DFT results

RPBE gives substitutional yttrium (Y_Co) in fcc cobalt a local moment on the solute of -0.3 μB and a change in the total moment from the defect of -4.3 μB.